Relaxed structures from a DFT study of P substituting for Si at the coincidence interface of B20 CoSi(001) with Ta-terminated WC-type TaN(0001)

They can include metastable forms and reference structures, such as a clean host or a free molecule. Learned potentials proposed many of the starting structures, and made any amorphous part.

A periodic cell (Co80N63PSi79Ta84), relaxed in r2SCAN with the first 74 atoms held:
307
Lattice="8.7644 0 0 -4.3822 17.5288 0 -0.3116 -1.0505 22.454" pbc="T T T"
Co 3.882 3.992 0.503
Co -0.502 4.121 0.508
Co 3.947 8.681 0.545
Co -0.561 8.758 0.528
Si 7.466 1.862 0.631
Si 3.067 6.29 0.577
Si -1.336 6.476 0.585
Si 2.982 1.716 0.663
Si 3.086 10.933 0.671
Si -1.466 11.014 0.71
Co -0.606 13.179 0.732
Co -0.593 17.106 0.742
Co 4.016 17.264 0.721
Co 4.055 13.082 0.756
Si 3.081 15.164 0.82
Si 1.692 13.062 0.906
Si -1.637 15.138 0.925
Si 1.684 17.248 0.906
Si 1.688 8.6 0.998
Si 1.69 4.043 1.128
Si 6.053 4.155 1.085
Co 0.833 6.434 1.306
Co 5.19 6.435 1.349
Si 6.054 8.641 1.275
Co 0.816 10.894 1.315
Co 5.2 1.917 1.366
Co 0.803 1.946 1.489
Co 0.853 15.151 1.524
Si -2.711 17.23 1.525
Co 5.17 10.843 1.577
Si -2.705 12.961 1.594
Co -3.662 15.147 1.78
N -0.018 4.941 19.437
N -0.019 -0.039 19.543
N 2.909 -0.026 19.532
N 5.828 0.007 19.532
N 7.292 2.448 19.5
N 1.429 2.474 19.473
N 4.379 2.505 19.486
N 2.913 4.954 19.464
N 5.825 4.983 19.461
N -1.473 7.415 19.494
N 1.437 7.44 19.463
N 4.38 7.473 19.518
N 0.001 9.927 19.483
N 2.921 9.933 19.542
N -2.922 9.959 19.544
N -1.463 12.439 19.6
N 1.44 12.474 19.552
N 4.381 12.469 19.633
N -2.93 14.991 19.624
N 0.008 15.025 19.561
N 2.909 14.967 19.618
Ta -1.467 4.138 20.834
Ta 2.89 1.722 20.862
Ta 2.886 6.648 20.875
Ta -1.422 9.074 20.869
Ta 4.372 -0.806 21.004
Ta 7.263 -0.847 20.96
Ta 0.023 1.628 21.005
Ta 5.803 1.726 21.044
Ta 1.437 4.118 21.017
Ta 4.364 4.226 20.956
Ta 0.008 6.552 20.969
Ta 5.821 6.644 21.05
Ta 1.441 9.048 21.025
Ta 4.381 9.159 21.033
Ta 0.008 11.543 21.02
Ta 2.894 11.606 20.99
Ta -1.439 14.159 20.99
Ta 1.46 -0.855 21.132
Ta 1.414 14.095 21.057
Ta -2.907 11.592 21.153
Ta 4.412 14.145 21.185
Co -1.406 5.436 2.611
Co 2.988 5.397 2.643
Co 7.334 0.993 2.731
Si 3.88 3.238 2.728
Si -0.538 3.274 2.728
Si -0.496 7.732 2.706
Si 3.852 7.707 2.716
Co 2.942 9.844 2.704
Co -1.391 9.894 2.745
Co 3.017 1.01 2.82
Si -0.471 12.106 2.868
Si 3.819 12.083 2.912
Co 2.934 14.164 2.884
Si -0.489 16.391 2.945
Co -1.391 14.211 2.982
Si 3.792 16.438 2.967
Si 0.845 5.484 3.453
Si 5.234 5.48 3.469
Si 0.836 9.9 3.529
Si 0.823 1.079 3.636
Si 5.238 1.053 3.581
Co 1.733 3.218 3.597
Co 6.106 3.212 3.57
Co 1.719 7.65 3.575
Co 6.115 7.654 3.568
Si 5.223 9.883 3.624
Si 0.843 14.227 3.712
Co -2.657 12.012 3.786
Co 1.702 12.005 3.782
Si -3.562 14.236 3.824
Co -2.662 16.371 3.828
Co 1.707 16.353 3.806
Co -0.475 4.166 4.821
Co 3.923 4.16 4.832
Si -1.341 6.317 4.856
Si 3.031 6.308 4.858
Co -0.483 8.566 4.876
Co 3.9 8.551 4.882
Co 3.919 -0.219 5.04
Co 8.275 -0.217 5.043
Si 3.03 1.917 4.974
Si 7.405 1.92 4.966
Si -1.338 10.69 5.046
Si 3.019 10.676 5.038
Co -0.477 12.918 5.083
Co 3.886 12.908 5.081
Si -1.351 15.067 5.162
Si 3.014 15.057 5.15
Si 1.648 4.13 5.682
Si 6.057 4.107 5.686
Co 0.776 6.367 5.723
Co 5.178 6.37 5.715
Si 1.65 8.502 5.74
Co 0.772 1.98 5.826
Co 5.196 1.963 5.823
Si 6.057 8.504 5.761
Si 1.635 -0.261 5.903
Co 0.772 10.723 5.915
Co 5.159 10.738 5.914
Si 1.655 12.857 5.941
Si 1.661 17.246 5.903
Si -2.723 12.867 5.951
Co -3.614 15.123 6.024
Co 0.787 15.104 6.004
Si 3.868 3.299 7.04
Co -1.394 5.424 6.951
Co 2.976 5.439 6.973
Co 2.963 1.072 7.13
Co 7.364 1.073 7.138
Si 3.863 7.668 7.095
Co 2.949 9.784 7.145
Si -0.532 3.314 7.166
Si -0.551 7.64 7.164
Co -1.403 9.785 7.165
Si -0.536 12.027 7.33
Si 3.841 12.027 7.338
Co -1.429 14.191 7.296
Co 2.959 14.184 7.285
Si -0.534 16.445 7.291
Si 3.843 16.466 7.371
Si 5.288 5.505 7.817
Co 1.701 3.294 7.89
Si 0.786 5.465 7.855
Co 1.67 7.596 7.938
Si 5.241 1.145 7.991
Si 0.779 1.173 8.027
Co 6.15 3.239 7.992
Co 6.101 7.605 7.98
Si 0.795 9.791 8.034
Si 5.238 9.849 8.011
Si 0.834 14.245 8.14
Co 1.694 11.938 8.16
Co -2.663 11.977 8.195
Si -3.579 14.271 8.154
Co 1.734 16.405 8.182
Co -2.689 16.458 8.153
Co 3.98 4.223 9.06
Si 3.046 6.307 9.223
Co 3.917 8.53 9.242
Co 3.887 -0.105 9.339
Si 3.01 2.037 9.304
Co -0.558 4.289 9.385
Co -0.534 8.436 9.434
Co -0.503 12.962 9.489
Co 3.858 12.954 9.513
Co 8.246 -0.058 9.553
Si 3.012 10.607 9.632
Si -1.374 15.192 9.613
Si -1.357 10.693 9.737
Si 2.992 15.12 9.84
Si 7.377 2.123 9.917
Si 1.964 4.248 9.935
Si 5.989 4.251 10.035
Co 5.081 6.361 10.049
Co 5.031 2.149 10.119
Co 0.904 2.265 10.14
Co 0.925 6.232 10.064
P -1.341 6.303 10.137
Si 1.791 8.333 10.081
Si 5.99 8.453 10.128
Si 5.981 -0.05 10.205
Si 1.727 0.065 10.171
Si 1.624 12.794 10.248
Si -2.742 12.986 10.249
Co 0.821 10.496 10.286
Co 5.189 10.665 10.284
Co 0.741 15.2 10.313
Co -3.534 15.278 10.331
Ta 4.35 4.156 12.109
Ta 2.901 6.646 12.13
Ta 2.903 1.597 12.153
Ta 4.337 9.144 12.236
Ta -1.443 9.259 12.226
Ta -1.454 14.172 12.246
Ta -0.018 1.526 12.273
Ta 5.849 1.595 12.326
Ta 1.405 4.142 12.303
Ta 7.324 4.054 12.254
Ta -0.032 6.664 12.306
Ta 5.88 6.656 12.3
Ta 2.927 11.633 12.253
Ta 0.002 11.75 12.311
Ta 4.357 14.079 12.331
Ta 2.929 16.571 12.277
Ta -0.01 16.683 12.28
Ta 1.461 9.224 12.395
Ta -2.938 11.664 12.442
Ta 1.483 14.174 12.416
Ta -2.966 16.595 12.437
N 1.446 2.424 13.699
N 4.364 2.457 13.672
N -0.03 4.994 13.745
N 2.911 4.976 13.662
N 5.832 4.951 13.679
N -1.469 7.513 13.739
N 1.455 7.48 13.733
N 4.38 7.474 13.71
N -0.012 -0.09 13.822
N 2.907 -0.052 13.765
N 5.83 -0.08 13.769
N 7.307 2.446 13.755
N -0.018 10.021 13.776
N 2.93 9.986 13.778
N 5.832 9.967 13.767
N -1.463 12.506 13.815
N 1.452 12.471 13.809
N 4.383 12.461 13.848
N -2.93 14.934 13.81
N -0.013 14.992 13.782
N 2.933 14.958 13.837
Ta 2.911 1.624 15.142
Ta 1.449 4.127 15.144
Ta 4.369 4.128 15.108
Ta 2.915 6.635 15.127
Ta -0.01 1.616 15.185
Ta 5.829 1.618 15.179
Ta 7.29 4.126 15.151
Ta -0.01 6.645 15.168
Ta 5.831 6.636 15.158
Ta -1.47 9.147 15.182
Ta 1.454 9.143 15.206
Ta 4.377 9.137 15.186
Ta 2.917 11.644 15.229
Ta -0.008 11.653 15.229
Ta -1.465 14.148 15.234
Ta -2.928 16.637 15.247
Ta -0.011 16.649 15.206
Ta 2.911 16.641 15.223
Ta -2.925 11.644 15.261
Ta 1.454 14.143 15.256
Ta 4.377 14.136 15.264
N 2.911 -0.045 16.65
N 1.449 2.459 16.604
N 4.369 2.465 16.595
N 7.291 2.452 16.615
N -0.008 4.96 16.594
N 2.911 4.962 16.576
N 5.824 4.964 16.585
N -1.475 7.464 16.612
N 1.455 7.464 16.608
N 4.373 7.467 16.608
N -0.007 9.973 16.646
N -0.011 -0.052 16.668
N 5.832 -0.044 16.653
N 2.92 9.971 16.655
N 5.832 9.969 16.66
N -1.469 12.479 16.696
N 1.457 12.474 16.686
N 4.376 12.475 16.71
N -2.93 14.972 16.708
N -0.01 14.983 16.685
N 2.918 14.974 16.702
Ta 2.909 1.631 18.045
Ta -1.478 4.127 18.024
Ta 1.449 4.13 18.044
Ta 4.37 4.137 18.032
Ta -0.012 6.623 18.047
Ta 2.913 6.628 18.032
Ta -0.015 1.622 18.077
Ta 5.828 1.633 18.078
Ta 5.828 6.632 18.063
Ta -1.471 9.126 18.066
Ta 1.457 9.129 18.086
Ta 4.377 9.134 18.099
Ta -0.006 11.636 18.119
Ta 2.918 11.636 18.13
Ta -1.466 14.146 18.147
Ta 1.453 14.147 18.145
Ta -2.933 16.651 18.145
Ta -0.01 16.663 18.109
Ta 2.91 16.651 18.117
Ta -2.929 11.639 18.163
Ta 4.376 14.142 18.187

A periodic cell (Co80N63PSi79Ta84), relaxed in r2SCAN with the first 74 atoms held:
307
Lattice="8.7644 0 0 -4.3822 17.5288 0 -0.3116 -1.0505 22.454" pbc="T T T"
Co 3.882 3.992 0.503
Co -0.502 4.121 0.508
Co 3.947 8.681 0.545
Co -0.561 8.758 0.528
Si 7.466 1.862 0.631
Si 3.067 6.29 0.577
Si -1.336 6.476 0.585
Si 2.982 1.716 0.663
Si 3.086 10.933 0.671
Si -1.466 11.014 0.71
Co -0.606 13.179 0.732
Co -0.593 17.106 0.742
Co 4.016 17.264 0.721
Co 4.055 13.082 0.756
Si 3.081 15.164 0.82
Si 1.692 13.062 0.906
Si -1.637 15.138 0.925
Si 1.684 17.248 0.906
Si 1.688 8.6 0.998
Si 1.69 4.043 1.128
Si 6.053 4.155 1.085
Co 0.833 6.434 1.306
Co 5.19 6.435 1.349
Si 6.054 8.641 1.275
Co 0.816 10.894 1.315
Co 5.2 1.917 1.366
Co 0.803 1.946 1.489
Co 0.853 15.151 1.524
Si -2.711 17.23 1.525
Co 5.17 10.843 1.577
Si -2.705 12.961 1.594
Co -3.662 15.147 1.78
N -0.018 4.941 19.437
N -0.019 -0.039 19.543
N 2.909 -0.026 19.532
N 5.828 0.007 19.532
N 7.292 2.448 19.5
N 1.429 2.474 19.473
N 4.379 2.505 19.486
N 2.913 4.954 19.464
N 5.825 4.983 19.461
N -1.473 7.415 19.494
N 1.437 7.44 19.463
N 4.38 7.473 19.518
N 0.001 9.927 19.483
N 2.921 9.933 19.542
N -2.922 9.959 19.544
N -1.463 12.439 19.6
N 1.44 12.474 19.552
N 4.381 12.469 19.633
N -2.93 14.991 19.624
N 0.008 15.025 19.561
N 2.909 14.967 19.618
Ta -1.467 4.138 20.834
Ta 2.89 1.722 20.862
Ta 2.886 6.648 20.875
Ta -1.422 9.074 20.869
Ta 4.372 -0.806 21.004
Ta 7.263 -0.847 20.96
Ta 0.023 1.628 21.005
Ta 5.803 1.726 21.044
Ta 1.437 4.118 21.017
Ta 4.364 4.226 20.956
Ta 0.008 6.552 20.969
Ta 5.821 6.644 21.05
Ta 1.441 9.048 21.025
Ta 4.381 9.159 21.033
Ta 0.008 11.543 21.02
Ta 2.894 11.606 20.99
Ta -1.439 14.159 20.99
Ta 1.46 -0.855 21.132
Ta 1.414 14.095 21.057
Ta -2.907 11.592 21.153
Ta 4.412 14.145 21.185
Co -1.407 5.437 2.617
Co 2.987 5.4 2.648
Co 7.335 0.991 2.73
Si 3.877 3.237 2.726
Si -0.535 3.276 2.729
Si -0.502 7.727 2.711
Si 3.849 7.705 2.718
Co 2.94 9.841 2.706
Co -1.395 9.889 2.748
Co 3.016 1.009 2.819
Si -0.474 12.102 2.87
Si 3.818 12.081 2.913
Co 2.933 14.162 2.884
Si -0.49 16.388 2.944
Co -1.393 14.209 2.982
Si 3.791 16.436 2.966
Si 0.842 5.484 3.459
Si 5.231 5.476 3.47
Si 0.831 9.896 3.532
Si 5.237 1.048 3.576
Si 0.822 1.076 3.634
Co 1.731 3.221 3.599
Co 6.107 3.209 3.561
Co 1.716 7.645 3.585
Co 6.105 7.639 3.586
Si 5.22 9.878 3.626
Si 0.842 14.223 3.711
Co -2.66 12.007 3.787
Co 1.7 12.002 3.781
Si -3.563 14.233 3.823
Co 1.706 16.349 3.804
Co -2.663 16.369 3.827
Co -0.484 4.168 4.831
Co 3.924 4.16 4.833
Si -1.346 6.312 4.876
Si 3.03 6.308 4.867
Co 3.898 8.547 4.892
Co -0.491 8.559 4.884
Co 3.917 -0.224 5.039
Co 8.274 -0.222 5.041
Si 3.025 1.908 4.968
Si 7.404 1.912 4.96
Si 3.018 10.675 5.037
Si -1.343 10.685 5.051
Co -0.48 12.914 5.085
Co 3.886 12.904 5.082
Si 3.013 15.053 5.149
Si -1.353 15.064 5.162
Si 1.644 4.131 5.687
Si 6.064 4.086 5.67
Co 0.764 6.359 5.745
Si 1.642 8.503 5.744
Co 0.769 1.977 5.822
Co 5.194 1.955 5.816
Co 5.175 6.351 5.777
Si 6.052 8.498 5.769
Si 1.632 -0.266 5.901
Co 0.769 10.722 5.914
Co 5.157 10.73 5.921
Si 1.654 12.855 5.94
Si 1.659 17.242 5.901
Si -2.725 12.863 5.953
Co -3.615 15.119 6.023
Co 0.785 15.101 6.002
Si 3.841 3.271 7.02
Co -1.438 5.419 7.005
Co 2.982 5.443 6.976
Co 2.958 1.067 7.13
Co 7.359 1.07 7.135
Si 3.835 7.692 7.097
Co 2.944 9.795 7.15
Si -0.541 3.3 7.157
Si -0.552 7.645 7.177
Co -1.421 9.775 7.174
Si -0.539 12.025 7.331
Si 3.841 12.028 7.342
Co -1.431 14.19 7.297
Co 2.959 14.183 7.284
Si -0.534 16.443 7.291
Si 3.841 16.463 7.37
P 5.297 5.517 7.824
Co 1.695 3.287 7.889
Si 0.787 5.462 7.872
Co 1.66 7.601 7.941
Si 5.241 1.149 7.989
Si 0.776 1.169 8.028
Co 6.135 3.25 7.971
Co 6.102 7.547 8.015
Si 0.796 9.809 8.033
Si 5.234 9.846 8.028
Si 0.833 14.246 8.14
Co 1.693 11.945 8.162
Co -2.665 11.975 8.198
Si -3.58 14.27 8.155
Co 1.734 16.405 8.182
Co -2.69 16.456 8.152
Co 4.008 4.255 9.01
Si 3.012 6.318 9.234
Co 3.908 8.525 9.247
Co 3.894 -0.102 9.337
Si 3.021 2.041 9.301
Co -0.53 4.228 9.34
Co -0.513 8.483 9.412
Co -0.504 12.962 9.489
Co 3.858 12.955 9.517
Co 8.249 -0.061 9.554
Si 3.012 10.607 9.641
Si -1.373 15.191 9.611
Si -1.359 10.694 9.748
Si 2.993 15.122 9.843
Si 7.384 2.115 9.928
Si 1.985 4.241 9.93
Si 6.012 4.263 10.042
Si -1.361 6.318 9.968
Co 5.042 2.169 10.111
Co 0.919 2.259 10.143
Co 0.924 6.217 10.073
Co 5.036 6.335 10.051
Si 1.765 8.328 10.092
Si 5.987 8.413 10.148
Si 5.982 -0.047 10.204
Si 1.736 0.062 10.17
Si 1.623 12.8 10.25
Co 0.826 10.511 10.293
Co 5.19 10.65 10.291
Si -2.743 12.985 10.25
Co 0.741 15.203 10.313
Co -3.532 15.279 10.331
Ta 4.348 4.156 12.109
Ta 2.906 6.648 12.129
Ta 2.906 1.597 12.153
Ta 7.334 4.063 12.245
Ta 4.337 9.15 12.242
Ta -1.442 9.249 12.224
Ta -1.453 14.174 12.246
Ta -0.014 1.527 12.274
Ta 5.853 1.599 12.323
Ta 1.413 4.145 12.297
Ta -0.023 6.679 12.287
Ta 5.873 6.654 12.291
Ta 2.929 11.642 12.254
Ta 0.002 11.754 12.313
Ta 4.359 14.081 12.331
Ta 2.931 16.574 12.277
Ta -0.009 16.685 12.28
Ta 1.467 9.238 12.398
Ta -2.935 11.665 12.443
Ta 1.484 14.178 12.417
Ta -2.964 16.597 12.438
N 1.449 2.426 13.697
N 4.367 2.46 13.67
N -0.027 5 13.732
N 2.914 4.978 13.659
N 5.835 4.953 13.671
N -1.469 7.519 13.733
N 1.456 7.485 13.728
N 4.379 7.479 13.711
N -0.01 -0.088 13.823
N 5.832 -0.077 13.767
N 2.909 -0.05 13.765
N 7.31 2.45 13.752
N -0.018 10.025 13.775
N 2.934 9.992 13.783
N 5.833 9.969 13.767
N -1.463 12.508 13.817
N 1.454 12.475 13.81
N 4.385 12.464 13.85
N -2.928 14.936 13.811
N -0.012 14.995 13.782
N 2.934 14.961 13.837
Ta 2.912 1.626 15.141
Ta 1.45 4.129 15.139
Ta 4.371 4.13 15.105
Ta 7.292 4.129 15.145
Ta 2.916 6.638 15.124
Ta -0.009 1.618 15.184
Ta 5.831 1.621 15.177
Ta -0.01 6.648 15.16
Ta 5.833 6.638 15.153
Ta -1.469 9.149 15.18
Ta 1.455 9.146 15.206
Ta 4.378 9.139 15.188
Ta 2.918 11.647 15.231
Ta -0.007 11.655 15.23
Ta -1.464 14.15 15.235
Ta -2.927 16.64 15.248
Ta 2.913 16.643 15.224
Ta -0.01 16.652 15.206
Ta -2.924 11.646 15.262
Ta 1.455 14.146 15.257
Ta 4.378 14.139 15.265
N 2.913 -0.043 16.65
N 1.45 2.462 16.602
N 4.37 2.467 16.593
N 7.292 2.454 16.613
N -0.007 4.962 16.59
N 2.912 4.963 16.573
N 5.826 4.965 16.582
N -1.474 7.465 16.609
N 1.455 7.465 16.606
N 4.374 7.468 16.607
N -0.006 9.974 16.646
N -0.01 -0.051 16.668
N 5.832 -0.042 16.653
N 2.921 9.973 16.656
N 5.833 9.97 16.66
N -1.468 12.481 16.697
N 1.457 12.476 16.687
N 4.377 12.476 16.711
N -2.929 14.974 16.709
N -0.01 14.985 16.685
N 2.919 14.976 16.703
Ta 2.91 1.633 18.045
Ta -1.477 4.128 18.022
Ta 1.449 4.131 18.042
Ta 4.37 4.138 18.031
Ta -0.011 6.623 18.045
Ta 2.913 6.628 18.031
Ta -0.015 1.624 18.076
Ta 5.829 1.634 18.078
Ta 5.828 6.632 18.061
Ta -1.471 9.126 18.065
Ta 1.457 9.13 18.086
Ta 4.377 9.135 18.099
Ta -0.006 11.636 18.119
Ta 2.918 11.637 18.13
Ta -1.466 14.146 18.148
Ta 1.454 14.148 18.145
Ta -2.933 16.652 18.145
Ta -0.01 16.665 18.109
Ta 2.91 16.652 18.117
Ta -2.928 11.639 18.163
Ta 4.376 14.143 18.187
